When ScHf4TaGe4 (space group P4/m) is calculated with r2SCAN, the maximum local moment m_max is 0.15 Bohr magnetons, the μ0M is 0.05 T and the absolute value of the spin polarization at EF is 12 %. We ran r2SCAN on orthorhombic Gd2Ni8P (space group Amm2, no. 38) (remark: the magnetic order is undecided) and found that its maximum local moment m_max is 7.05 Bohr magnetons, its μ0M is 0.99 T and its absolute value of the spin polarization at EF is 26 %.